formula	case	theory	remark	result
Mo vacancy (V_Mo) close to the interface between amorphous HfO2 and the underlying monolayer MoS2	z = 3.0 Å into the ML MoS2 from interface 1, site with 6 S nearest neighbours	HSE06+D3(BJ)	one site in one model; the carrier is trapped on other atoms nearby	net spin moment, q = -3 1 Bohr magnetons; shortest distance between S atoms on opposite sides of the vacancy, charge state -3 2.02 Å; largest Hirshfeld atomic magnetic moment, on Mo, in charge state -3 0.31 Bohr magnetons
interstitial H near the interface of Al2O3 on Ge(001)	2.2 Å into the Ge from interface 2, the lower (001) face of Ge against Al2O3, bonded to 1 O at charge +1, bonded to 1 Ge at charge -1	HSE06	one site in one model; its depth differs with its charge	net spin moment, q = +1 0.00 Bohr magnetons; length of the shortest bond formed by the H atom, with O, charge state +1 0.971 Å; IAO partial charge on H (charge state +1) 0.38 e
interstitial H near the interface of HfO2 on In-terminated InAs(001)	0.8 Å into the amorphous HfO2 from interface 1, the upper cation-terminated (001) face of InAs against HfO2, bonded to 1 O at charge +1, bonded to 1 Hf + 1 In at charge -1	HSE06	one site in one model	net spin moment, q = +1 0.00 Bohr magnetons; length of the shortest bond formed by the H atom, with O, charge state +1 0.963 Å; IAO partial charge on H (charge state +1) 0.39 e
interstitial H near the interface of SiO2 on relaxed Si0.25Ge0.75(001)	0.6 Å into the Si0.25Ge0.75 from interface 2, bonded to 2 Si at charge +1, bonded to 1 Si at charge -1	HSE06	one site in one model	net spin moment, q = +1 0.00 Bohr magnetons; length of the shortest bond formed by the H atom, with Si, charge state +1 1.592 Å; IAO partial charge on H (charge state +1) -0.18 e
Ga vacancy near the pseudomorphic In0.5Ga0.5As/InP(001) interface	In0.5Ga0.5As side of interface 1, depth 2.3 Å, 4 As first neighbours	HSE06	one site in one model; the defect moves or rebonds away from this site	net spin moment, q = 0 1 Bohr magnetons; shortest distance between As atoms on opposite sides of the vacancy, charge state 0 2.49 Å; largest Hirshfeld atomic magnetic moment, on In, in charge state 0 0.26 Bohr magnetons
Hf on Ga's site near the interface of amorphous HfO2 on amorphous InGaZnO4	6.1 Å into the amorphous InGaZnO4 from interface 1, at a site bonded to 4 O	HSE06	one site in one model	net spin moment, q = +1 0.00 Bohr magnetons; length of the shortest bond formed by the Hf atom, with O, charge state +1 2.000 Å; IAO partial charge on Hf (charge state +1) 1.62 e
substitutional P at the Se site in a freestanding 2H-WSe2 monolayer under a tensile biaxial strain of 2%	-	HSE06	such sites, shapes and spins missed their lab check	net spin magnetic moment (q = +1) 0.0 Bohr magnetons; minimum P–W distance for defect charge +1 2.34 Å; net atomic charge of P from Bader analysis, charge state +1 -0.55 e; net spin magnetic moment (q = 0) 1 Bohr magnetons; minimum P–W distance for defect charge 0 2.39 Å; net atomic charge of P from Bader analysis, charge state 0 -0.58 e
near-interfacial oxygen vacancy in the Al2SiO5/GaN(0001) system	GaN(0001) Ga-face/amorphous Al2SiO5, interface 1, 3.0 Å into the Al2SiO5, site with 1 Al + 1 Si nearest neighbours	HSE06	one site in one model	net spin moment, q = 0 0.00 Bohr magnetons; minimum Si-Al distance across the vacancy (q = 0) 2.67 Å
As substituting for the C atom at a dangling-bond site (three Si back bonds) near the interface between SiO2 and the polar faces of 4H-SiC	1.0 Å inside 4H-SiC from interface 2, SiO2/4H-SiC on the (000-1) C face	HSE06	one site in one model	net spin moment, q = 0 0.00 Bohr magnetons; length of the shortest bond formed by the As atom, with Si, charge state 0 2.259 Å; IAO partial charge on As (charge state 0) -0.24 e
C on Hf's site near the interface of monoclinic HfO2(001) on amorphous SiO2	site 0.4 Å inside monoclinic HfO2, counted from interface 2, coordinated to 7 O	HSE06	one site in one model	net spin moment, q = +1 1 Bohr magnetons; length of the shortest bond formed by the C atom, with O, charge state +1 1.259 Å; IAO partial charge on C (charge state +1) 0.81 e; largest Hirshfeld atomic magnetic moment, on O, in charge state +1 0.74 Bohr magnetons
O-site C with added F close to the a-SiO2/a-InGaZnO4 interface	in the amorphous InGaZnO4, 1.7 Å away from interface 1	HSE06	one site in one model	net spin moment, q = +1 0.00 Bohr magnetons
oxygen vacancy with incorporated selenium near the interface between amorphous Al2O3 and the amorphous InGaZnO4 beneath it	in the amorphous InGaZnO4, 0.2 Å away from interface 1	HSE06	one site in one model; its depth differs with its charge	net spin moment, q = +2 0.00 Bohr magnetons; length of the shortest bond formed by the Se atom, with O, charge state +2 1.828 Å; IAO partial charge on Se (charge state +2) 0.08 e
substitutional In on an Hf site near the amorphous HfO2/amorphous In2O3 interface	5.4 Å deep in the a-HfO2 layer measured from interface 1, bonded to 7 O	HSE06	one site in one model	net spin moment, q = 0 1 Bohr magnetons; length of the shortest bond formed by the In atom, with O, charge state 0 2.149 Å; IAO partial charge on In (charge state 0) 1.20 e; largest Hirshfeld atomic magnetic moment, on O, in charge state 0 0.62 Bohr magnetons
substitutional Zn on an Hf site near the amorphous HfO2/amorphous InGa3Zn2O8 interface	0.1 Å deep in the a-InGa3Zn2O8 layer measured from interface 1, bonded to 6 O	HSE06	one site in one model	net spin moment, q = 0 0.00 Bohr magnetons; length of the shortest bond formed by the Zn atom, with O, charge state 0 1.966 Å; IAO partial charge on Zn (charge state 0) 1.50 e
V_O–2H complex near the HfO2/Ge(001) interface	located 0.4 Å into the amorphous HfO2 film from interface 1, the upper (001) germanium surface	HSE06	one site in one model	net spin moment, q = +1 1 Bohr magnetons; largest Hirshfeld atomic magnetic moment, on Ge, in charge state +1 0.42 Bohr magnetons
substitutional Si on an Al site near the amorphous Al2O3/amorphous SiO2 interface	0.1 Å deep in the a-Al2O3 layer measured from interface 2, bonded to 4 O	HSE06	one site in one model	net spin moment, q = 0 1 Bohr magnetons; length of the shortest bond formed by the Si atom, with O, charge state 0 1.594 Å; IAO partial charge on Si (charge state 0) 1.68 e; largest Hirshfeld atomic magnetic moment, on Al, in charge state 0 0.31 Bohr magnetons